Task: estimate the mBEEF result for Ca7Be [P-6m2] (remark: doubtful: it includes the strain energy of another functional's geometry).
Answer: energy of mixing from Be and Ca in the P63/mmc structure 277.4 meV/atom